A substitutional Hg impurity at the Ag site (next to 4 Ag and 8 Pd) in Ag3CuPd4 (C2/m) (1 in 12) was studied in TM (remark: doubtful: it includes the strain energy of another functional's geometry), where its ΔE_sub equals -0.42 eV.

Within HSE06 hybrid DFT, a substitutional Al impurity at the Sn site in La5O12Sn2 (C2/m) (1 in 4) (remark: doubtful: it includes the strain energy of another functional's geometry) is found to have a ΔE_sub of -0.69 eV.

Within r2SCAN meta-GGA, a substitutional P impurity at the N site in N2TiZn (I-42d) (1 in 16) is found to have a ΔE_sub of 2.14 eV.

A substitutional Li impurity at the Al site (site 1 of 3) in orthorhombic Al6Mn (1 in 24) was studied in optB86b-vdW (remark: doubtful: it includes the strain energy of another functional's geometry), where its ΔE_sub equals 0.51 eV.

Within SevenNet-l3i5+D3(BJ) (machine-learned potential), a substitutional I impurity at the Te site in Cd2SeTe (P3m1) (1 in 9) is found to have a ΔE_sub of -0.59 eV.

Within HSE06 hybrid DFT, Bi substituting for In in InNbO4 (P2/c) (1 in 4) is found to have a ΔE_sub of 1.60 eV.

A substitutional Ni impurity at the Ir site in AlCoIrTi (F-43m) (1 in 8) was studied in AM05 (remark: doubtful: it includes the strain energy of another functional's geometry), where its ΔE_sub equals 0.87 eV.

A substitutional Y impurity at the Sr site in Cu4Ni4Sr3 (I-42m) (1 in 9) was studied in SG4 (remark: doubtful: it includes the strain energy of another functional's geometry), where its ΔE_sub equals -0.71 eV.